compound & method & remark & result \\
\hline
O vacancy in amorphous In2O3 (in cells of 150 atoms) & HSE06 (relaxed in HSE06) & a learned potential made the glass; not checked against measurements & σ of the lowest one-hop vacancy barrier over sites, charge +2 0.32 eV \\
V_O defect in amorphous In-Ga-Zn oxide, In/Ga/Zn = 10/1/1 & DD-PBE0 & a learned potential made the glass; not checked against measurements & σ of the lowest one-hop vacancy barrier over sites, charge +2 0.29 eV \\
interstitial F in amorphous In-Zn oxide (In:Zn = 1:2) & DD-PBE0 & a learned potential made the glass; not checked against measurements; a lower hop is often missed; one hop doesn't show how mobile it is & σ(E$_{m}$,min) over sites, F single hop, q = -1 0.39 eV \\
Cl on O's site in amorphous InGaZnO4 (cooled at 270 K/ps) & HSE & a learned potential made the glass; not checked against measurements; a lower hop is often missed; one hop doesn't show how mobile it is; the sites that gave a value needn't be typical & σ(E$_{m}$,min) over sites, Cl single hop, q = +1 0.76 eV \\
a-SnO$_{2}$ with interstitial H & DD-PBE0 & a learned potential made the glass; not checked against measurements & inter-site standard deviation of the lowest single-step proton migration barrier between O atoms, charge +1 0.31 eV \\
F on O's site in amorphous In-Ga-Zn oxide (In:Ga:Zn = 1:1:2) & HSE & a learned potential made the glass; not checked against measurements; a lower hop is often missed; one hop doesn't show how mobile it is; the sites that gave a value needn't be typical & σ(E$_{m}$,min) over sites, F single hop, q = +1 0.45 eV \\
an O vacancy holding one H in amorphous In-Sn-Zn oxide (In:Sn:Zn = 4:1:1) & HSE & a learned potential made the glass; not checked against measurements; in r2SCAN it would probably ionise first at some sites & standard deviation of the minimum single-jump activation energy across sites (H hopping among metals, charge +1) 0.66 eV; σ$_{sites}$ of the minimum single-hop barrier for H moving from a metal to a hydroxyl, q = +1 0.36 eV \\
V_O defect in amorphous Al-Sn-Zn oxide, Al/Sn/Zn = 1/2/4 & HISS & a learned potential made the glass; not checked against measurements; in r2SCAN it would probably ionise first at most sites; a larger cell would probably lower r2SCAN's barrier at some sites & σ of the lowest one-hop vacancy barrier over sites, charge 0 0.60 eV \\
Cl on O's site in amorphous In-Ga-Zn oxide (In:Ga:Zn = 3:2:1) & HSE & a learned potential made the glass; not checked against measurements; a lower hop is often missed; one hop doesn't show how mobile it is; the sites that gave a value needn't be typical & σ(E$_{m}$,min) over sites, Cl single hop, q = +1 1.14 eV \\
Cl_i defect in amorphous In-Ga oxide, cation ratio In:Ga = 1:2 & DD-PBE0 & a learned potential made the glass; not checked against measurements; a lower hop is often missed; one hop doesn't show how mobile it is & σ(E$_{m}$,min) over sites, Cl single hop, q = -1 0.55 eV \\
F on O's site in amorphous In-Ga-Zn oxide (In:Ga:Zn = 2:2:1) & DD-PBE0 & a learned potential made the glass; not checked against measurements; a lower hop is often missed; one hop doesn't show how mobile it is & σ(E$_{m}$,min) over sites, F single hop, q = +1 0.47 eV \\
interstitial fluorine in amorphous indium gallium zinc oxide (In:Ga:Zn = 2:3:1) & HISS & a learned potential made the glass; not checked against measurements; a lower hop is often missed; one hop doesn't show how mobile it is & σ(E$_{m}$,min) over sites, F single hop, q = -1 0.42 eV \\
oxygen vacancy in amorphous In–W–O (In:W = 5:1) & HISS & a learned potential made the glass; not checked against measurements & σ of the lowest one-hop vacancy barrier over sites, charge +2 0.42 eV \\
oxygen vacancy in amorphous In–Sn–O (In:Sn = 9:1) & HSE & a learned potential made the glass; not checked against measurements & σ of the lowest one-hop vacancy barrier over sites, charge +2 0.26 eV \\
interstitial oxygen in amorphous indium gallium zinc oxide (In:Ga:Zn = 3:1:2) & HISS & a learned potential made the glass; not checked against measurements; it may sooner change its charge at some sites; a lower hop is often missed; the sites that gave a value needn't be typical & standard deviation over sites of the lowest single-hop barrier (charge -2, the spare oxide ion moves on) 0.45 eV \\
oxygen vacancy in amorphous In–Sc–O (In:Sc = 5:1) & DD-PBE0 & a learned potential made the glass; not checked against measurements; only 4 of 12 sites gave a value; in r2SCAN it would probably ionise first at most sites; a larger cell would probably lower r2SCAN's barrier at most sites & σ of the lowest one-hop vacancy barrier over sites, charge 0 0.29 eV \\
substitutional H on an O site in amorphous indium aluminum oxide (In/Al = 2/1) & HSE06 (relaxed in HSE06) & a learned potential made the glass; not checked against measurements & σ$_{sites}$ of the minimum single-hop barrier for H moving from a metal to a hydroxyl, q = +1 0.19 eV \\
substitutional H on an O site in amorphous indium tin oxide (In/Sn = 1/1) & HISS & a learned potential made the glass; not checked against measurements & σ$_{sites}$ of the minimum single-hop barrier for H moving from a metal to a hydroxyl, q = +1 0.23 eV \\
interstitial oxygen in amorphous indium gallium zinc oxide (In:Ga:Zn = 1:1:4) & HSE & a learned potential made the glass; not checked against measurements; it may sooner change its charge at some sites; a lower hop is often missed & standard deviation over sites of the lowest single-hop barrier (charge -2, the spare oxide ion moves on) 0.23 eV \\